Simulation summary

single Nb impurity on a subsurface Ni site 5.2 Å deep in ferromagnetic Ni(100) / rev-vdW-DF2 (remark: this method missed its lab check on pure metals) / incorporation energy of Nb in place of Ni with respect to crystalline Nb and ferromagnetic crystalline Ni -0.79 eV
α-quartz SiO2(0001) with 9.7 geminal silanols per nm², ordered monolayer of the aminosilane C10H16F9NSi (O-H* + R-SiMe2(NMe2) → O-SiMe2R* + HNMe2, R = 1H,1H,2H,2H-perfluorohexyl), 3.25 molecules per nm², 2 per cell / r²SCAN+rVV10 on rev-vdW-DF2 geometries (remark: not checked against measurements) / energy of reaction per attached molecule starting from the unfunctionalised substrate and the gas (negative if downhill) -0.51 eV
S at the coincidence interface of Ru(0001) with N-terminated wurtzite AlN(000-1), substituting on the most compressed Ru site, one solute atom per 0.76 nm², matched at 4:3 surface cells, rotated by 30°, AlN strained by 0.5% and 0.5% / r²SCAN (remark: not checked against measurements; an idealized interface, with no sites tried inside the AlN) / energy of the segregated solute minus that of the solute on a substitutional site in bulk Ru -0.14 eV
non-crystalline In–Ga–Zn oxide with [In]:[Ga]:[Zn] = 1:4:1, Ga atom (with a share of the trapped electrons; neighbours O at 1.83, 1.98 and 2.03 Å; nearest metal In at 2.71 Å; 1.55 Å from the defect) at an O vacancy (charge 0; the missing O was bonded to 1 In and 2 Ga; nearest metals In at 1.2 Å, Ga at 1.6 Å, Ga at 3.2 Å, Ga at 3.3 Å and Ga at 3.4 Å) / HSE06 ΔSCF on r²SCAN geometries (remark: not checked against measurements; a learned potential made the glass; includes a lasting rearrangement of the glass) / ΔBE(Ga 2p) relative to the Ga mean in the defect-free film -0.49 eV
clean NiSi(010) (Pnma setting, b the shortest axis), surface Si atom (bonded to 4 Ni and Si, and to Ti and I of the adsorbate; level with the adsorbate-free surface's top heavy atom) beside intact adsorbed TiI4, adsorbate coverage of 0.89 per nm² / r²SCAN on r²SCAN+rVV10 geometries (remark: the thin slab distorts; the surface is metastable, as it has a lower form; partly dissociated, with a bond stretched by over 18%; at best metastable, as a reacted form is lower) / ground-state Bader charge of Si 0.25 e / atoms-in-molecules (AIM) charge on Si with the core vacancy present and its charge counted -0.51 e
Si2N2O [Cmc21], B on Si's site, net spin 1 μB at charge 0 and 0 μB at charge -1 / DD-r²SCAN / ΔQ (0/-1) 1.18 amu^½ Å / largest atom displacement on changing charge state, 0/-1 0.14 Å
zinc-blende ZnSe [F-43m], interstitial H, net spin 1 μB at charge 0 and 0 μB at charge -1 / HISS (remark: one charge is never the lowest (negative U); this method missed its lab check) / (0/−) CTL above the VBM 1.45 eV / (0/−) CTL below the CBM 1.40 eV
LuSi [Cmcm], randomly placed Lu atoms on Si sites, 6.2 per 100 lattice sites, or 12% of the Si sites / GGA-PBEsol (remark: many defects may have changed form on relaxing; a cell changed shape, which a film might not allow) / typical nearest-neighbour Si–Si separation 2.47 Å / typical interatomic distance from silicon to the closest lutetium atom 2.81 Å / typical nearest-neighbour Lu–Lu separation 3.17 Å
(2×1)-reconstructed Si0.5Ge0.5(100) surface with each dimer atom terminated by one hydrogen atom, etch step (*Ge)(*Si)Ge(OH)2 + H2O(g) + H2O(g) → (*Ge)Ge(OH)3 + *SiH + H2O(g) (H2O breaking the Ge-Si back bond, with a second H2O as the proton's relay; once the site has reacted with 1 H2O), the Ge whose 2.40 Å bond is severed, initially bonded to O (1.79, 1.80 Å), Si (2.40 Å) and Ge (2.44 Å), simulation cell of 1.22 nm² / r²SCAN+rVV10 (remark: not checked against measurements; one random arrangement of the alloy) / total binding energy of the two coadsorbed reactants relative to the free molecules and surface (negative if bound) -1.07 eV / reaction energy ΔE_r (free reactants → free products) -0.02 eV / reaction energy from separated reactants to adsorbed products -0.32 eV / desorption energy E_des of the volatile product 0.30 eV
gas-phase ion-pair formation e⁻ + TeMe(NEt2) → TeMe⁻ + NEt2⁺ (rearranged) + e⁻ / ωB97M-V//ωB97X-D3(BJ) (remark: not checked against measurements) / minimum energy thermochemically required for the reaction at 0 K 5.10 eV
a-Nb2O5, reaction Nb-O + CH3OH → Nb-OCH3 + H-O of one molecule with one Nb-O bond, scissile bond of 1.8 Å chosen to give a low-energy product, attacked Nb center 5-fold coordinated by O, departing O 2-fold by Nb with a bond angle of 142° / PBE0-D3(BJ) on r²SCAN+rVV10 geometries (remark: not checked against measurements; a learned potential made the glass; other bonds change too; the search is unsure in glasses with a metal) / reactant complex energy with respect to the isolated molecule and the empty glass -0.28 eV
the reaction C2H2* → CHC* + H* on Al-terminated Ni2Al3(10-11) / rev-vdW-DF2 / breaking C-H bond distance at the TS 1.86 Å / absolute value of the transition-state imaginary frequency, frozen slab 689 cm⁻¹ / transition-state net Bader charge of the adsorbate -2.82 e / zero-point energy correction to the forward activation energy -0.15 eV